Calculated properties

Crystal & System & Method & Remark & Result \\
\hline
splitting of IrCl(CO)$_3$* into IrCl(CO)$_2$* and CO* on the (111) face of iridium with preadsorbed zinc at 15.5 × 10¹⁴ cm⁻² & A = 1.03 nm² & rev-vdW-DF2 & this method missed its lab check on clean surfaces' barriers; it may split as it lands; the barrier may be too high, as the path starts above the reactants' lowest state; the path may rise further; only an estimate, as no saddle converged; further bonds break past the saddle & activation barrier from the adsorbed reactant 1.35 eV \\
CoF2(110) & top Co atom (originally bonded to 5 F) carrying 2 CH3 (the surface has 2 F fewer), 1.25 nm² cell & r2SCAN+rVV10 & - & Bader charge of the Co atom 1.11 e; total Bader charge of the ligands -0.81 e; outward displacement of the Co atom 1.80 Å; length of the Co atom's shortest bond to the surface 2.02 Å; number of the Co atom's remaining bonds to the surface 2 \\